- CHCHCHC* dissociation into CHCHC* and CH* on O-precovered Ru(0001) (11.8 O/nm²), slab area 1.02 × 10⁻¹⁴ cm² per cell: harmonic transition-state theory on rev-vdW-DF2 (remark: this method missed its lab check on clean surfaces' barriers) lg(k_fwd/s⁻¹) at 200 °C 3.0, lg(k_fwd/s⁻¹) at 300 °C 4.7, lg(k_fwd/s⁻¹) at 400 °C 6.0
- bond scission in adsorbed AlH(N(CH3)3) yielding the adsorbates AlH and N(CH3)3 on the Mo(110) facet: harmonic transition-state theory on RPBE//rev-vdW-DF2 lg(k_fwd/s⁻¹) at 200 °C 0.8, lg(k_fwd/s⁻¹) at 300 °C 3.0, lg(k_fwd/s⁻¹) at 400 °C 4.5, log₁₀(k_−1/s⁻¹), reverse step, per site with θ = 1 for each reacting adsorbate, T = 300 °C 10.1